## monoclinic WMo4Se10 in Cm, no. 8, isolated sheet, 2 monolayers
rVV10 results
cleaving energy: 0.48 J/m2

## β1-Cu3Al, Cd on the Al site (Cd_Al), 1/8 substitution
DFT (PBEsol) results
near-Fermi-level density of states (DOS, window half-width ≈ 0.4 eV): 0.272 states/eV per atom

## CaEuPBr in P2/m
DFT (r2SCAN) results
average volume per atom: 28.1 A^3/atom

## CdZn3S3Se in Amm2, Te substituting for S (next to 4 Zn), 1 in 12
r2SCANh results
computed maximum gap around the Fermi energy: 2.297 eV
computed E_gap (HOMO-LUMO): 2.297 eV

## delafossite silver aluminium oxide in R-3m, no. 166
DFT (r2SCAN) results
optical transition energy (median): 5.380 eV

## rhombohedral VZrCN in R-3m, no. 166, neutral vacant C site (Va_C), supercell size: 32 atoms
r2SCAN+SOC results
remark: doubtful: the average over energy may be far from the value at the Fermi level itself, and can even change the other way
near-Fermi-level density of states (DOS, window half-width ≈ 0.4 eV): 0.447 states/eV per atom

## rhombohedral TaCoNiSi3 in R3m, no. 160
SOGGA results
near-Fermi-level density of states (DOS, window half-width ≈ 0.2 eV): 0.253 states/eV per atom

## cubic HfFePtAl in F-43m, no. 216, (110) facet, 8.7 Å thick
DFT (r2SCAN) results
magnetic moment per atom: 0.41 μB/atom

## monoclinic Ta4Mo4S2Se13I in Cm, no. 8
PBEsol+DMFT results
largest lasting magnetic moment of any d shell in the paramagnetic regime: 0.194 μB
max. instantaneous d moment: 1.781 μB

## tetragonal TiRuIrSn in I-4m2, no. 119, Al on the Sn site (Al_Sn), 1/8 substitution
SevenNet-l3i5 (machine-learned potential) results
energy of substitution: -1.87 eV

## orthorhombic indium antimony telluride (In3SbTe2) in Immm, no. 71, (100) facet, 4.3 Å thick
DFT (LDA) results
remark: doubtful
electron work function: 4.73 eV

## SiTe in Cmc21, sheet, 2 layers
SCAN+rVV10 results
electron affinity χ: 3.89 eV

## monoclinic InGa7N8 in Pm, no. 6, C on the N site (C_N) (site 7 of 8), 1/16 substitution
DFT (r2SCAN) results
unit cell dimension a: 5.598 Å
b-axis length: 3.226 Å
lattice parameter c: 10.59 Å
mean dopant–neighbour distance over the 4 closest atoms: 1.977 Å
per-atom volume change ΔV/V_0: 0.701 %

## orthorhombic Pb4S3Te in Amm2, no. 38
DFT (LDA) results
computed E_gap (HOMO-LUMO): 0.000 eV

## monoclinic KAl2NbO6 in C2/c, no. 15
DFT (r2SCAN) results
remark: doubtful
directional harmonic mean hole mass ⟨1/m_h*⟩⁻¹: 4.501 m₀

## tetragonal Au2Cu2Sn in P4/mbm, no. 127, (100) facet, 13.8 Å thick
DFT (r2SCAN) results
computed band gap: 0.00 eV